First-principles data

Formula & Symmetry & System & Method & Remark & Result \\
\hline
GaRu$_{2}$Y$_{5}$ & Fmmm, orthorhombic & germanium at the gallium position ($\mathrm{Ge_{Ga}}$), substituted fraction x = 1/4 & PBEsol & - & substitution energy -0.55 eV \\
TaHfSi & - & slab model of the (100) surface, roughly 11 angstroms thick, using the ordered phase's crystallographic axes, outermost tantalum atoms replaced by molybdenum & r2SCAN & - & electron work function 4.20 eV \\
Sn$_{2}$Pb$_{2}$S$_{2}$TeSe & C2/m, monoclinic & - & r2SCAN+rVV10 & doubtful: it includes the strain energy of another functional's geometry & formation energy -0.52 eV/atom \\
ReZrSe$_{4}$ & - & indium at the rhenium position ($\mathrm{In_{Re}}$) in a sheet, substituted fraction x = 1/6 & r2SCAN & - & unit-cell parameter a 7.205 Å; b 12.37 Å; out-of-plane distance between the outermost atoms 3.688 Å; doped-site bond distance d$_{avg}$, averaged over the 7 nearest neighbours 2.895 Å; relative change in area per atom 3.989 % \\
Al$_{3}$RhIr$_{2}$Zr$_{3}$ & P31m, trigonal & neutral aluminum-on-iridium antisite ($\mathrm{Al_{Ir}}$), calculated in a cell of 27 atoms & TM & - & density of electronic states g(E) within roughly 0.4 eV on either side of the Fermi level 0.535 states/eV per atom \\
BiAgSrSe$_{3}$(010) slab & P2$_{1}$/m, monoclinic & film thickness 10.4 Å & rev-vdW-DF2 & - & ionization potential 5.57 eV \\
Rh$_{6}$CaAs$_{4}$ & P-6m2, hexagonal & bismuth at the arsenic position ($\mathrm{Bi_{As}}$) (9-fold site), substituted fraction x = 1/12 & r2SCAN+SOC & doubtful: it includes the strain energy of another functional's geometry & substitution energy 2.17 eV \\
Ir$_{4}$YGe$_{6}$ & I-42m, tetragonal & neutral germanium vacancy ($\mathrm{V_{Ge}}$) (site 1 of 2), calculated in a cell of 33 atoms & HSE06 & - & density of electronic states g(E) within roughly 0.4 eV on either side of the Fermi level 0.145 states/eV per atom \\